WC run on BaNiO2 (Cmcm), Se substituting for Ni, 1 in 8 finished: calculated widest band gap in the vicinity of the Fermi level = 0.386 eV, calculated HOMO-LUMO gap = 0.386 eV